* Al4GaNP4 (space group Imm2), +1% uniaxial strain along [001]: PBEsol reciprocal of the direction-averaged inverse hole effective mass 0.430 m_0, ΔE vs. the undeformed cell 0.452 meV per atom, uniaxial tensile stress (negative in compression) 0.848 GPa
* delafossite CuGaO2 (space group R-3m): r²SCAN (remark: doubtful) reciprocal of the direction-averaged inverse hole effective mass 1.910 m_0
* C4H7I2NSe2 (space group Cc), on the lattice of C4H7I2NS2: r²SCAN reciprocal of the direction-averaged inverse hole effective mass 3.998 m_0
* scheelite-type yttrium orthovanadate, -4.5% uniaxial deformation along [001]: rSCAN (remark: doubtful) reciprocal of the direction-averaged inverse hole effective mass 2.144 m_0
* Cd2MoWO8 (space group I-4): PBEsol (remark: doubtful) reciprocal of the direction-averaged inverse hole effective mass 2.555 m_0
* ordered Mg0.6Zn0.4S0.4Te0.6 (space group Imm2): BEEF-vdW reciprocal of the direction-averaged inverse hole effective mass 0.439 m_0
* ordered Ga0.5Al0.5P (space group P-4m2), at a pressure of 2 GPa: r²SCAN reciprocal of the direction-averaged inverse hole effective mass 0.303 m_0
* ordered Sr0.5Ca0.5PdO3 (space group Amm2), under uniaxial strain of -2.4% in the [010] direction, other dimensions fixed: PBEsol reciprocal of the direction-averaged inverse hole effective mass 2.093 m_0, ΔE vs. the undeformed cell 6.921 meV per atom, uniaxial tensile stress (negative in compression) -7.906 GPa
* Ag2ZnGa2S5 (space group Cm): PBEsol reciprocal of the direction-averaged inverse hole effective mass 0.726 m_0
* Y3TaO7 (space group Cmcm), [001]–[100] shear strain: +4.5%: r²SCAN reciprocal of the direction-averaged inverse hole effective mass 1.792 m_0, ΔE vs. the undeformed cell 8.576 meV per atom, τ_shear 4.612 GPa
* ordered Cs0.5K0.5Te0.5Se0.5 (space group P3m1), at the lattice parameters of CsRbTeSe: PBEsol (remark: doubtful) reciprocal of the direction-averaged inverse hole effective mass 1.347 m_0
* Ba3SiS (space group Imma): LDA (remark: doubtful: the gap is so narrow that the bands may be inverted) reciprocal of the direction-averaged inverse hole effective mass 0.468 m_0
* monoclinic benzene (C6H6), at a pressure of 4 GPa: r2SCAN+D3(BJ) (remark: doubtful) reciprocal of the direction-averaged inverse hole effective mass 1.780 m_0
* C8H7BrO2 (space group P-1), at a pressure of 6 GPa: GAM (remark: doubtful) reciprocal of the direction-averaged inverse hole effective mass 2.104 m_0
* SrSbVO5 (space group P-1): PBEsol reciprocal of the direction-averaged inverse hole effective mass 1.618 m_0
* ZnSnAsP (space group I2_12_12_1), +1.2% uniaxial deformation along [100]: OFR2 reciprocal of the direction-averaged inverse hole effective mass 0.097 m_0
* BaCaGeS4 (space group P2_1/m), -1% uniaxial deformation along [100]: r²SCAN reciprocal of the direction-averaged inverse hole effective mass 0.793 m_0, ΔE vs. the undeformed cell 0.478 meV per atom, uniaxial tensile stress (negative in compression) -0.530 GPa
* CsRbPdSi2 (space group P3m1): LDA reciprocal of the direction-averaged inverse hole effective mass 0.630 m_0, Hill-averaged shear modulus GH 8.39 GPa, Young's modulus (Voigt–Reuss–Hill average) 22.36 GPa, stiffness matrix element C11 20.96 GPa, stiffness matrix element C12 12.85 GPa
* CuScTe2 (space group I-42d): LDA (remark: doubtful) reciprocal of the direction-averaged inverse hole effective mass 1.643 m_0
* MgHfO3 (space group P4mm): r²SCAN (remark: doubtful) reciprocal of the direction-averaged inverse hole effective mass 1.737 m_0
* C4H12F4O2Se2Sn2 (space group P-1), at a pressure of 1 GPa: r2SCAN+D3(BJ) reciprocal of the direction-averaged inverse hole effective mass 2.042 m_0
* C20H10N2 (space group P-1), at a pressure of 4.5 GPa: r2SCAN+D3(BJ) (remark: doubtful) reciprocal of the direction-averaged inverse hole effective mass 2.142 m_0
* TiSn3S7Se (space group R3m), +2% uniaxial deformation along [0001]: LAK (remark: doubtful: the k-points may have missed a band edge, or a crossing of bands) reciprocal of the direction-averaged inverse hole effective mass 1.594 m_0
* Sr2GeO4 (strontium orthogermanate) (space group Ama2): SCAN reciprocal of the direction-averaged inverse hole effective mass 1.077 m_0